low-cristobalite SiO₂(101) (single-silanol coverage: 4.9 nm⁻²), band of the skeletal bend at CH bonded to two C and Hf (the lower in wavenumber of 2 such; 2 modes per cell) at the reacting site after the step O-H* + HfCp(NMe2)3 → O-Hf(C5H5)(NMe2)2* + HNMe2, 1.6 nm² cell by PBEsol (remark: not checked against measurements; the product may have lower forms) -> surface-normal component of the infrared intensity per cell 0.3 km/mol
clean Si(111)-2×2 with adatoms, band of the rock of PH2 bonded to Si (one mode per cell) at the reacting site after the step PH3(g) → PH2* + H* (at an adatom and the nearest rest atom (bare Si and bare Si)), 1.5 nm² cell by rev-vdW-DF2 (remark: not checked against measurements; the product may have lower forms) -> surface-normal component of the infrared intensity per cell 0.0 km/mol